DFT results

With DFT-r2SCAN, we obtain for Rb2MgSn (No. 63) a m_e* of 0.29 m₀. Calculations on Rb3DyV2O8 (No. 164) with DFT-r2SCAN yield a m_e* of 1.60 m₀. Calculations on Y3CuSnSe7 (No. 173) with DFT-r2SCAN yield a m_e* of 0.55 m₀. With r2SCAN+rVV10, we obtain for BaYAuTe3 (No. 63) a m_e* of 0.72 m₀.